According to DD-PBE0 on HSE06 geometries, an arsenic–nitrogen defect pair (As_Si–N_i) in 4H-CSi (4H polytype, charge +1, spin 1/2, on the quasi-cubic site of Si, about C1 symmetry, nucleus: C with 3 Si at 1.87 to 1.92 Å and 1 As at 1.89 Å, 2.84 Å from the atom with the most spin) has a ¹³C Fermi contact term a of 13.1 MHz, an axial component b of the carbon-13 hyperfine tensor (A∥ = a + 2b) of 3.03 MHz and a Voronoi spin population of the atom of 0.026 electrons.